Al0.25Ga0.75N/GaN(0001) with the Al0.25Ga0.75N coherently strained to the substrate, Ga atom (bonded to 3 N at 1.95 to 2.00 Å; 1.9 Å from the defect's centre; 6.3 Å into the GaN from the interface at the Ga face (0001) of GaN) at an N vacancy (charge 0; spin moment 1 μB; 6.2 Å into the GaN from the interface at the N face (000-1) of GaN) in a stack; PBEsol ΔSCF on HSE06 geometries (remark: atoms' shifts narrowly missed their lab check; one small model of the interface; the alloy is an ordered stand-in); contribution of initial-state effects to the gallium 2p XPS shift compared with the same atom without the defect: 0.38 eV; Ga 2p ΔBE, final-state part (with defect minus without, same atom): -0.60 eV
Al2O3 on Al0.25Ga0.75N(0001), Ga atom (bonded to 3 N at 1.97 to 2.02 Å; 1.9 Å from the defect's centre; 3.4 Å into the Al0.25Ga0.75N from the interface at the Ga face (0001) of Al0.25Ga0.75N) at an N vacancy (charge 0; spin moment 1 μB; 4.0 Å into the Al0.25Ga0.75N from the interface at the Ga face (0001) of Al0.25Ga0.75N) in a stack; PBEsol ΔSCF on HSE06 geometries (remark: atoms' shifts narrowly missed their lab check; one small model of the interface; the glass has partly ordered); contribution of initial-state effects to the gallium 2p XPS shift compared with the same atom without the defect: 0.18 eV; Ga 2p ΔBE, final-state part (with defect minus without, same atom): -0.56 eV